| compound | space group | method | ⟨d_NN⟩ (As site, 4-fold coordination) [Å] |
|---|---|---|---|
| ordered In0.25Ga0.75As | #8 | DFT (PBEsol) | 2.499 |
| Bi4AsO4I | #12 | DFT (PBEsol) | 3.029 |
| NiVAsO6 | #9 | DFT (PBEsol) | 1.719 |
| InGaAlAs3 | #8 | DFT (r2SCAN) | 2.520 |
| Mg3As2O8 | #14 | DFT (PBE) | 1.720 |